With r²SCAN+rVV10, we obtain for a neutral Bi atom on P's site in H-capped GaP(001)-2×2 (dimers with one H each, 1.18 nm² simulation cell) (remark: this method missed its lab check; includes a rearrangement of the surface) a segregation energy from the ninth atomic layer to the top atomic layer (a covered site) (negative if favourable) of -0.45 eV.